Computed values

Formula; Space group; Method; Result
ordered W₀.₅Mo₀.₅Se₀.₅S₁.₅; P3m1, #156; r²SCAN+rVV10; "W 5d orbital occupancy per atom 4.9; Mo 4d orbital occupancy per atom 5.2; centre of gravity of the occupied Mo 4d states with respect to the top of the valence band -3.37 eV; Se 4p orbital occupancy per atom 4.2; centre of gravity of the occupied Se 4p states with respect to the top of the valence band -3.43 eV; S 3p orbital occupancy per atom 4.3"
Ti₂NbAu; P4/mmm, #123; r²SCAN; "Ti 3d orbital occupancy per atom 2.9; occupied Ti 3d band center relative to the Fermi level -1.41 eV; Nb 4d orbital occupancy per atom 4.6; occupied Nb 4d band center relative to the Fermi level -1.52 eV; Au 5d orbital occupancy per atom 9.5; occupied Au 5d band center relative to the Fermi level -5.43 eV"
PaOAt₃; C2/m, #12; r²SCAN+rVV10; "Pa 6d orbital occupancy per atom 2.0; centre of gravity of the occupied Pa 6d states with respect to the top of the valence band -3.60 eV; Pa 5f orbital occupancy per atom 1.6; centre of gravity of the occupied Pa 5f states with respect to the top of the valence band -2.20 eV; O 2p orbital occupancy per atom 4.5; centre of gravity of the occupied O 2p states with respect to the top of the valence band -5.23 eV"
Sc6Sn2C; Fm-3m; r²SCAN; "Sc 3d orbital occupancy per atom 1.8; occupied Sc 3d band center relative to the Fermi level -1.91 eV; Sn 5s orbital occupancy per atom 1.4; occupied Sn 5s band center relative to the Fermi level -8.09 eV; Sn 5p orbital occupancy per atom 3.5; occupied Sn 5p band center relative to the Fermi level -2.75 eV"
CaTa₂Rh₃; P4/mmm, #123; r²SCAN; "Ta 5d orbital occupancy per atom 3.8; occupied Ta 5d band center relative to the Fermi level -3.57 eV; Rh 4d orbital occupancy per atom 8.3; occupied Rh 4d band center relative to the Fermi level -3.32 eV"
Sc₂Pt₂Al₃Si; Cm, #8; r²SCAN; "Si 3p orbital occupancy per atom 3.0; occupied Si 3p band center relative to the Fermi level -4.10 eV"
C₁₅H₈F₅NO₃; P2₁, #4; r²SCAN+rVV10; "N 2p orbital occupancy per atom 3.2; centre of gravity of the occupied N 2p states with respect to the top of the valence band -3.49 eV; F 2p orbital occupancy per atom 5.2; centre of gravity of the occupied F 2p states with respect to the top of the valence band -6.16 eV"
ordered PdSn₀.₅Ge₀.₅; Pmc2₁, #26; r²SCAN; "Ge 4s orbital occupancy per atom 1.5; occupied Ge 4s band center relative to the Fermi level -8.68 eV; Ge 4p orbital occupancy per atom 2.6; occupied Ge 4p band center relative to the Fermi level -3.68 eV"
TbCo4B4; P42/nmc; r²SCAN; "Tb 5d orbital occupancy per atom 2.3; occupied Tb 5d band center relative to the Fermi level -3.80 eV; Co 3d orbital occupancy per atom 7.8; occupied Co 3d band center relative to the Fermi level -2.41 eV; B 2p orbital occupancy per atom 2.6; occupied B 2p band center relative to the Fermi level -4.50 eV"
AuTeO₄; Cmmm, #65; r²SCAN+rVV10; "O 2p orbital occupancy per atom 4.8; occupied O 2p band center relative to the Fermi level -4.77 eV"
CaMg₂Zn; Cmcm, #63; r²SCAN; "Zn 3d orbital occupancy per atom 10; occupied Zn 3d band center relative to the Fermi level -7.27 eV"
Ti₄Co₇Ge₆; Im3̄m, #229; r²SCAN; "Ti 3d orbital occupancy per atom 2.9; occupied Ti 3d band center relative to the Fermi level -2.51 eV; Co 3d orbital occupancy per atom 7.9; occupied Co 3d band center relative to the Fermi level -2.23 eV; Ge 4s orbital occupancy per atom 1.4; occupied Ge 4s band center relative to the Fermi level -9.74 eV"
La₅Zn₂Si; I4/mcm, #140; r²SCAN; "Si 3p orbital occupancy per atom 3.0; occupied Si 3p band center relative to the Fermi level -1.74 eV"
BaAu₄Sn; Cmcm, #63; r²SCAN; "Sn 5p orbital occupancy per atom 3.0; occupied Sn 5p band center relative to the Fermi level -3.69 eV"
Rh₅SnAs; P4/mmm, #123; r²SCAN; "As 4s orbital occupancy per atom 1.5; occupied As 4s band center relative to the Fermi level -12.65 eV; As 4p orbital occupancy per atom 3.4; occupied As 4p band center relative to the Fermi level -5.16 eV"
CoGa₂; Cmcm, #63; r²SCAN; "Co 3d orbital occupancy per atom 8.0; occupied Co 3d band center relative to the Fermi level -1.76 eV; Ga 4s orbital occupancy per atom 1.0; occupied Ga 4s band center relative to the Fermi level -6.81 eV; Ga 4p orbital occupancy per atom 2.2; occupied Ga 4p band center relative to the Fermi level -4.22 eV"
Y₆GeC₂S₃; C2/m, #12; r²SCAN; "Y 4d orbital occupancy per atom 1.9; Ge 4s orbital occupancy per atom 1.3; occupied Ge 4s band center relative to the Fermi level -7.96 eV; Ge 4p orbital occupancy per atom 3.2; occupied Ge 4p band center relative to the Fermi level -1.35 eV; C 2p orbital occupancy per atom 3.4"
MgIn2VF6; Fm-3m; r²SCAN+U; "In 5s orbital occupancy per atom 1.8; centre of gravity of the occupied In 5s states with respect to the top of the valence band -2.80 eV; In 5p orbital occupancy per atom 0.5; centre of gravity of the occupied In 5p states with respect to the top of the valence band -5.94 eV; V 3d orbital occupancy per atom 3.4; centre of gravity of the occupied V 3d states with respect to the top of the valence band -0.69 eV"
Ti₃CuN; Cmcm, #63; r²SCAN; "Ti 3d orbital occupancy per atom 2.8; occupied Ti 3d band center relative to the Fermi level -1.93 eV; Cu 3d orbital occupancy per atom 9.6; occupied Cu 3d band center relative to the Fermi level -3.63 eV; N 2p orbital occupancy per atom 4.2; occupied N 2p band center relative to the Fermi level -5.32 eV"
GaSiAsSe; P3m1, #156; r²SCAN+rVV10; "Ga 4s orbital occupancy per atom 1.1; centre of gravity of the occupied Ga 4s states with respect to the top of the valence band -7.55 eV; Ga 4p orbital occupancy per atom 1.8; Si 3p orbital occupancy per atom 2.6; As 4s orbital occupancy per atom 1.6; centre of gravity of the occupied As 4s states with respect to the top of the valence band -10.91 eV"
Na₂AgPbF₈; Cmmm, #65; r²SCAN; "Ag 4d orbital occupancy per atom 9.3; centre of gravity of the occupied Ag 4d states with respect to the top of the valence band -2.15 eV; Pb 6s orbital occupancy per atom 0.8; centre of gravity of the occupied Pb 6s states with respect to the top of the valence band -7.58 eV; Pb 6p orbital occupancy per atom 0.7; centre of gravity of the occupied Pb 6p states with respect to the top of the valence band -4.45 eV"
Mg₃Cr₃O₈; R3̄m, #166; r²SCAN+U; "Cr 3d orbital occupancy per atom 4.0; occupied Cr 3d band center relative to the Fermi level -2.63 eV; O 2p orbital occupancy per atom 5.2; occupied O 2p band center relative to the Fermi level -3.49 eV"
TiMoTe3F; P3m1; r²SCAN+rVV10; "Te 5p orbital occupancy per atom 4.1; centre of gravity of the occupied Te 5p states with respect to the top of the valence band -3.28 eV; F 2p orbital occupancy per atom 5.6; centre of gravity of the occupied F 2p states with respect to the top of the valence band -6.98 eV"
Mg₂Cu₃Ge; R3̄m, #166; r²SCAN; "Cu 3d orbital occupancy per atom 9.8; occupied Cu 3d band center relative to the Fermi level -3.59 eV; Ge 4s orbital occupancy per atom 1.6; occupied Ge 4s band center relative to the Fermi level -9.51 eV; Ge 4p orbital occupancy per atom 3.8; occupied Ge 4p band center relative to the Fermi level -4.17 eV"